DFT results

When InCd3 (space group Pm-3m) (same cell size and shape as NbCd3) is calculated with PET-OMat-S (machine-learned potential), the polycrystalline longitudinal sound velocity is 3.427 km/s, the transverse wave speed cT in a polycrystalline solid is 1.083 km/s and the elastic Debye temperature θD is 135.1 K. When ThNiSn (space group F-43m) is calculated with SevenNet-l3i5 (machine-learned potential), the polycrystalline longitudinal sound velocity is 4.173 km/s, the transverse wave speed cT in a polycrystalline solid is 1.897 km/s and the elastic Debye temperature θD is 221.9 K. When wurtzite SiGe is calculated with r²SCAN, the polycrystalline longitudinal sound velocity is 6.561 km/s, the transverse wave speed cT in a polycrystalline solid is 3.997 km/s and the elastic Debye temperature θD is 473.1 K. We ran PET-OMat-S (machine-learned potential) on L12-ordered Au3Ag and found that its polycrystalline longitudinal sound velocity is 2.998 km/s, its transverse wave speed cT in a polycrystalline solid is 1.040 km/s and its elastic Debye temperature θD is 134.6 K.